Computed values

When tetragonal Ca4Sb2Te (space group I-42d, tetragonal) is calculated with r²SCAN+rVV10, the mean vibrational wavenumber of the Ca sublattice is 156 cm^-1, the mean vibrational wavenumber of the Sb sublattice is 102 cm^-1 and the mean vibrational wavenumber of the Te sublattice is 88 cm^-1.
When mobile holes (h⁺) in tetragonal Zn2SnO4 (space group P4122, tetragonal) is calculated with r²SCAN with spin–orbit coupling, the Seebeck coefficient at 900 K and a carrier concentration of 1e+18 cm⁻³ is 882 μV K⁻¹, the Seebeck coefficient at 900 K and a carrier concentration of 1e+19 cm⁻³ is 684 μV K⁻¹, the Seebeck coefficient at 900 K and a carrier concentration of 1e+20 cm⁻³ is 485 μV K⁻¹ and the Seebeck coefficient at 900 K and a carrier concentration of 1e+21 cm⁻³ is 287 μV K⁻¹.
We ran HSE06 with spin–orbit coupling on conduction electrons in trigonal ZrMo2O8 (space group P-3m1, trigonal) and found that its Seebeck coefficient at 600 K and a carrier concentration of 1e+18 cm⁻³ is -678 μV K⁻¹, its Seebeck coefficient at 600 K and a carrier concentration of 1e+19 cm⁻³ is -480 μV K⁻¹, its Seebeck coefficient at 600 K and a carrier concentration of 1e+20 cm⁻³ is -288 μV K⁻¹ and its Seebeck coefficient at 600 K and a carrier concentration of 1e+21 cm⁻³ is -117 μV K⁻¹.
We ran r²SCAN with spin–orbit coupling on monoclinic K3BaCu7S6 (space group C2/m, monoclinic) (remark: The undoped crystal's own electrons and holes change the coefficient by 10 μV/K or more up to 10¹⁸ per cm³ at 300 K, up to 10¹⁹ at 600 K and up to 10²⁰ at 900 K, and the second set's often at heavier doping and lower temperature too. Those values, of which some even have their sign reversed, hang on the gap, and on giving electrons and holes the same relaxation time. r2SCAN usually makes a gap too narrow. HSE06 gives these bands a gap of 1.12 eV) and found that its electrical conductivity divided by relaxation time (undoped, third-best conducting axis, 300 K) is 0.00061 ×10¹⁸ per Ω m s, its electrical conductivity divided by relaxation time (undoped, third-best conducting axis, 600 K) is 0.029 ×10¹⁸ per Ω m s and its electrical conductivity divided by relaxation time (undoped, third-best conducting axis, 900 K) is 0.13 ×10¹⁸ per Ω m s.